crystal  system  method  remark  result
W_Si substitutional defect at the Σ11 (113) symmetric [1-10]-tilt grain boundary in fluorite CoSi2  substitutional at a Si site 1.4 Å from the GB plane, one solute per 0.94 nm²  r2SCAN  not checked against measurements  E_seg relative to a substitutional site in bulk CoSi2 (negative if bound) 0.16 eV
P substituting for Co at the coincidence interface of Si-terminated CoSi2(111) with Ta-terminated WC-type TaN(0001)  one solute atom per 0.86 nm², matched at 7:12 surface cells, rotated by 10.9°, TaN strained by -2.2% and -2.2%  PBEsol  not checked against measurements; an idealized interface, with no sites tried inside the TaN  ΔE_seg for the lowest-energy segregation site, bulk CoSi2 substitutional reference (negative = attractive) -0.23 eV